Simulation summary

Compound & Symmetry & Functional & Result & experiment \\
\hline
CuN3 & I41/amd & r2SCAN+rVV10 & mass density 3.85 g cm⁻³; E$_{compound}$ − E$_{competing}$ phases 598 meV atom⁻¹; E$_{coh}$ 4.07 eV per atom & CuN3 (tetragonal, I41/a): density 3.26 g/cm³ (298 K) \\
orthorhombic Ho$_4$Sb$_3$Te & Pmmm & r2SCAN+rVV10 & mass density 8.32 g cm⁻³; E$_{compound}$ − E$_{competing}$ phases 2 meV atom⁻¹; total DOS at the Fermi energy 0.23 per eV per atom & - \\
monoclinic MgGa$_2$H$_2$F$_6$ & C2/m & r2SCAN+rVV10 & mass density 3.82 g cm⁻³; E$_{compound}$ − E$_{competing}$ phases 106 meV atom⁻¹; E$_{coh}$ 3.98 eV per atom & - \\
rhombohedral Tb$_2$Fe$_5$Co$_{12}$ & R$\bar{3}$m & r2SCAN & mass density 8.81 g cm⁻³; E$_{compound}$ − E$_{competing}$ phases 87 meV atom⁻¹; total DOS at the Fermi energy 0.79 per eV per atom & - \\
tetragonal Hg$_2$CdZnS$_4$ & I$\bar{4}$ & r2SCAN+rVV10 & mass density 6.19 g cm⁻³; E$_{compound}$ − E$_{competing}$ phases 28 meV atom⁻¹; E$_{coh}$ 2.63 eV per atom & - \\
triclinic Na$_5$Cu$_3$(HAsO$_4$)(AsO$_4$)$_3$ & P1 & r2SCAN+U & mass density 3.99 g cm⁻³; E$_{compound}$ − E$_{competing}$ phases -14 meV atom⁻¹ & - \\
Er2Si2O7 & C2/m & r2SCAN & mass density 5.97 g cm⁻³; E$_{compound}$ − E$_{competing}$ phases -24 meV atom⁻¹ & density 5.81 g/cm³ (type C (monoclinic), powder, X-ray density) \\
monoclinic YCu$_2$ScTe$_4$ & P2/m & r2SCAN & mass density 5.86 g cm⁻³; E$_{compound}$ − E$_{competing}$ phases 27 meV atom⁻¹; E$_{coh}$ 4.11 eV per atom & - \\
UNi4P2 & P42/mnm & r2SCAN & mass density 9.87 g cm⁻³; E$_{compound}$ − E$_{competing}$ phases -18 meV atom⁻¹; E$_{coh}$ 5.14 eV per atom; total DOS at the Fermi energy 0.73 per eV per atom & - \\
monoclinic Sr$_4$Cu$_2$O$_7$ & P2$_1$/c & r2SCAN+U+rVV10 & mass density 5.50 g cm⁻³; E$_{compound}$ − E$_{competing}$ phases -6 meV atom⁻¹ & - \\
monoclinic Sc$_4$Pd$_2$In$_5$ & P2/m & r2SCAN & mass density 6.84 g cm⁻³; E$_{compound}$ − E$_{competing}$ phases 34 meV atom⁻¹; E$_{coh}$ 3.96 eV per atom; total DOS at the Fermi energy 0.58 per eV per atom & - \\
CdZn3Te4 & P-43m & r2SCAN & mass density 5.63 g cm⁻³; E$_{compound}$ − E$_{competing}$ phases 12 meV atom⁻¹; E$_{coh}$ 2.38 eV per atom & - \\
hcp Pr & - & r2SCAN & mass density 6.33 g cm⁻³; E$_{compound}$ − E$_{competing}$ phases 27 meV atom⁻¹; total DOS at the Fermi energy 1.80 per eV per atom & Pr (α, hexagonal, P63/mmc): density 6.77 g/cm³ (293 K) \\
PaAs2 & P4/nmm & r2SCAN & mass density 9.65 g cm⁻³; E$_{compound}$ − E$_{competing}$ phases -143 meV atom⁻¹; E$_{coh}$ 5.10 eV per atom; total DOS at the Fermi energy 0.61 per eV per atom & - \\
orthorhombic Hf$_4$InC$_2$ & Cmcm & r2SCAN & mass density 12.17 g cm⁻³; E$_{compound}$ − E$_{competing}$ phases 112 meV atom⁻¹; E$_{coh}$ 6.84 eV per atom; total DOS at the Fermi energy 0.41 per eV per atom & - \\
TiSnO4 & P-421m & r2SCAN+U & mass density 5.66 g cm⁻³; E$_{compound}$ − E$_{competing}$ phases 37 meV atom⁻¹ & - \\
orthorhombic PbGeS$_2$ & Pmc2$_1$ & r2SCAN+rVV10 & mass density 6.17 g cm⁻³; E$_{compound}$ − E$_{competing}$ phases 37 meV atom⁻¹; E$_{coh}$ 3.81 eV per atom & - \\
cubic Nb$_3$Mo$_5$ & Im$\bar{3}$m & r2SCAN & mass density 9.61 g cm⁻³; E$_{compound}$ − E$_{competing}$ phases 10 meV atom⁻¹; E$_{coh}$ 6.04 eV per atom; total DOS at the Fermi energy 0.48 per eV per atom & - \\
tetragonal AgZn$_2$GaS$_4$ & I$\bar{4}$ & r2SCAN & mass density 4.42 g cm⁻³; E$_{compound}$ − E$_{competing}$ phases 22 meV atom⁻¹; E$_{coh}$ 3.33 eV per atom & - \\
orthorhombic Co$_2$Mn$_3$O$_8$ & Pmn2$_1$ & r2SCAN+U & mass density 5.18 g cm⁻³; E$_{compound}$ − E$_{competing}$ phases -9 meV atom⁻¹ & density 5.13 g/cm³ (orthorhombic) \\
tetragonal Sc$_2$Mo & P4/nmm & PBEsol & mass density 5.04 g cm⁻³; E$_{compound}$ − E$_{competing}$ phases 26 meV atom⁻¹; total DOS at the Fermi energy 1.33 per eV per atom & - \\
Ba8In8O19 & Cm & r2SCANh & mass density 6.39 g cm⁻³; E$_{compound}$ − E$_{competing}$ phases 15 meV atom⁻¹ & - \\
Pt4Au5 & I4/mmm & r2SCAN & mass density 19.80 g cm⁻³; E$_{compound}$ − E$_{competing}$ phases 56 meV atom⁻¹; E$_{coh}$ 4.37 eV per atom; total DOS at the Fermi energy 0.64 per eV per atom & - \\
cubic MnNi$_6$Zn & Fm$\bar{3}$m & r2SCAN & mass density 8.85 g cm⁻³; E$_{compound}$ − E$_{competing}$ phases 26 meV atom⁻¹; E$_{coh}$ 4.20 eV per atom; total DOS at the Fermi energy 0.53 per eV per atom & - \\